## monoclinic C26H28N4O2 (space group P2_1/c, No. 14), at 0.5 GPa
HSE06+D3(BJ) results
remark: doubtful: the cell isn't fully relaxed
calculated energy gap: 2.7 eV